Calculations on the (110) BaInSr surface (F$\bar{4}$3m, no. 216) (8.6 Å thick) with mTASK (remark: doubtful: the run may have ended in a false, metastable or unconverged electronic or spin state) yield an electron work function of 2.03 eV.
With HSE06, we obtain for the (100) Ag$_{2}$Cu surface (P4/nmm, no. 129) (9.9 Å thick) an electron work function of 4.04 eV.
Calculations on a (10-10) film of ScPd2Sn (about 12 Å thick (on the ordered crystal's own axes)) with PBEsol yield an electron work function of 3.90 eV.
With SCAN+rVV10, we obtain for the (100) surface of Sn2HgBi2 (P-1) (13.2 Å film) an electron work function of 4.41 eV.